First-principles data

[r²SCAN+rVV10] N_2O≡Si dangling bond near the Si(001)/Si4O5N2 interface, 4.1 Å into the amorphous Si4O5N2 from interface 1, total charge 0, reaction: Si-Cl + H2O → Si-OH + HCl (remark: one path at one site in one model; an end point may not be fully relaxed; not checked against measurements): E_TS − [E(neutral passivated site) + E(H2O, gas)] = 0.26 eV, energy of the final state with respect to the neutral passivated site alone and a free H2O molecule = -0.53 eV